Zn$_{4}$Si (I-42m, tetragonal) by SOGGA => resistivity times mean free path, ρλ (along c) 10.81 10⁻¹⁶ Ω m²
CdSnSTe (Pmm2, orthorhombic) by r2SCAN (remark: without LO-TO splitting) => highest zone-center phonon frequency 235 cm-1
H$_{5}$NCl$_{2}$ (Imm2, orthorhombic) by PBEsol+D3(BJ) => lowest optical phonon at the zone centre (negative if imaginary) 90.00 cm⁻¹
Cs$_{3}$K$_{2}$AuSb$_{2}$ (R-3m, rhombohedral), (0001) biaxial strain, ε = +2.4% by r2SCAN+D3(BJ) => theoretical smallest direct gap 1.709 eV
CdZn3W4O16 (P2), +2% biaxial strain in the (100) plane by r2SCAN => energy relative to the unstrained cell 5.175 meV/atom, mean in-plane stress, positive in tension 3.291 GPa
YPt2Al (P63/mmc) by PBEsol => elastic constant C33 198.3 GPa, elastic constant C44 59.48 GPa, Poisson's ratio (Hill average) 0.337, longitudinal speed of sound in a polycrystal 4.288 km/s, transverse speed of sound in a polycrystal 2.127 km/s, elastic Debye temperature 270.0 K
La3P2O (Immm) by HSE06 => bulk modulus 86 GPa
PtNi$_{3}$Ge$_{2}$Si$_{2}$ (Amm2, orthorhombic) by r2SCAN => density of states within about 0.2 eV of the Fermi level 0.273 states/eV per atom